DFT results

compound & symmetry & case & theory & remark & result \\
\hline
ZnPd$_{2}$Ti & I4/mmm & Zr substitutional on Ti (ZrTi), substituted fraction x = 1/8 & r2SCAN & - & lattice parameter a 3.969 Å; c-axis lattice parameter 7.477 Å; average distance from the dopant site to its 12 nearest neighbors 2.799 Å; per-atom volume change ΔV/V$_{0}$ 1.325 % \\
In$_{4}$P$_{2}$AsSb & P-4m2 & Si substitutional on Sb (SiSb), substituted fraction x = 1/4 & LDA & doubtful & net spin magnetization integrated over the cell 0.259 μB; largest atomic spin magnetic moment 0.114 μB \\
GaNb$_{5}$Sb$_{2}$ & C2/c & neutral Sb monovacancy (VSb), 32-atom simulation cell & HSE06 & - & density of states N(E) averaged over approximately E$_{F}$ ± 0.4 eV 0.479 states/eV per atom \\
CoAl2S4 & I41/amd & Hg substituting for Al, 1 in 8 & r2SCAN & not the ground state & lattice parameter a 7.103 Å; c-axis lattice parameter 10.03 Å; average distance from the dopant site to its 6 nearest neighbors 2.611 Å; per-atom volume change ΔV/V$_{0}$ 2.113 % \\